DFT results

| Compound | Symmetry | System | Theory | Remark | Total spin population on the N atoms [electrons] | Total spin population on the P atoms [electrons] | Total spin population on the Si atoms [electrons] |
|---|---|---|---|---|---|---|---|
| beta-Si₃N₄ | P6₃/m, hexagonal | V_N-P_Si, q = +1, S = 1/2, 3-fold coordinated N site with a mean Si–N distance of 1.74 Å, approximate C1 symmetry | r2SCAN on HSE06 geometries | this charge is never the stable one | 0.34 | 0.28 | 0.38 |